Simulation summary

At the r²SCAN+rVV10 level, a free-standing (110) film of 8 cation layers cut from monoclinic (P21/c) HfO2 (1×2 cell, bare) (remark: not checked against measurements) shows a surface stress along the cell's 5.25 Å edge (positive if tensile) of -2.44 N/m, a surface stress perpendicular to the cell's 5.25 Å edge (positive if tensile) of 1.69 N/m and a magnitude of the shear surface stress along the cell's 5.25 Å edge of 0.24 N/m.